Simulation summary

Task: estimate the r²SCAN result for intermetallic CoNiCuAl3 (P3m1) (-0.8% (11-20) biaxial strain).
Answer: volume 11.8 Å³/atom

Task: estimate the GGA-PBEsol result for CuGa2S3Br (Cm).
Answer: volume 21.1 Å³/atom